DFT results

- Zr3Zn [Pmm2, orthorhombic]: MS1 cell volume per atom 21 Å^3/atom
- VCoSi [F-43m]: DFT (PBEsol) hole effective mass m_h* harmonically averaged over directions 0.685 m₀, Voigt–Reuss–Hill shear modulus 112.3 GPa, polycrystalline Young's modulus (Hill) 285.7 GPa, second-order elastic constant C11 347.0 GPa, second-order elastic constant C12 139.0 GPa